Computed values

Zr vacancy on Al-terminated P6/mmm Zr4Al3(0001), ideal cut, lowest-energy termination
functional: RPBE
remark: not checked against measurements; its lowest form is Al vacancy plus Al on Zr's site
effective formation energy with chemical potentials set by the stoichiometric bulk crystal at 300 °C: 2.99 eV